Q: What does HSE06 on r2SCAN geometries give for an O atom (bonded to 3 Ga; 2.58 Å from the defect) at interstitial H (charge -1; as H on metal; nearest metals Ga at 1.7 Å, Ga at 2.0 Å, Zn at 2.9 Å, Ga at 2.9 Å and Ga at 3.4 Å) in amorphous InGaZnO4 of low density (5.53 g/cm³) (remark: such values missed their lab check; a learned potential made the glass; usually not the lowest form at this charge; includes a lasting rearrangement of the glass)?
A: The ¹⁷O C_Q is 5.28 MHz.